We ran r²SCAN on LaMg11Ni in C2/m, No. 12 and found that its product of resistivity and electron mean free path along the least favourable axis is 21.4 ×10⁻¹⁶ Ω m².
We ran r²SCAN on WMnAs2 in Pmn2_1, No. 31 and found that its product of resistivity and electron mean free path along the least favourable axis is 48.0 ×10⁻¹⁶ Ω m² and its charge-current spin polarization Pj is -11 %.
When TaMo2Se6 in C2/m, No. 12 is calculated with r²SCAN+rVV10, the product of resistivity and electron mean free path along the least favourable axis is 724 ×10⁻¹⁶ Ω m².
We ran r²SCAN on SrPd2Ge in Pnma, No. 62 and found that its product of resistivity and electron mean free path along the least favourable axis is 26.6 ×10⁻¹⁶ Ω m².
We ran r²SCAN on La2IrZn5 in Cmcm and found that its product of resistivity and electron mean free path along the least favourable axis is 31.9 ×10⁻¹⁶ Ω m².
When Sr2LaNi4Ga2 in C2/m, No. 12 is calculated with r²SCAN, the product of resistivity and electron mean free path along the least favourable axis is 35.1 ×10⁻¹⁶ Ω m².
We ran r²SCAN on Mn3Sn2 in R-3m, No. 166 and found that its product of resistivity and electron mean free path along the least favourable axis is 33.0 ×10⁻¹⁶ Ω m².
When ScGa6Al2 in P21/c is calculated with r²SCAN, the product of resistivity and electron mean free path along the least favourable axis is 19.2 ×10⁻¹⁶ Ω m².